{"compound": "wurtzite GaN", "space_group": "P63mc", "system": "Fe on Ga's site next to S on N's site, charge +1, spin 5/2, about C3v symmetry, nucleus: Ga with 4 N at 1.94 to 1.96 Å, 3.23 Å from the atom with the most spin, mean of 6 alike", "method": "r²SCAN on HSE06 geometries", "remark": "the isotropic part lacks core polarization; in a test radical the isotropic part was over 25% off the all-electron value", "isotropic ⁶⁹Ga hyperfine coupling a [MHz]": 8.77, "axial ⁶⁹Ga hyperfine coupling b (A∥ = a + 2b) [MHz]": 1.20}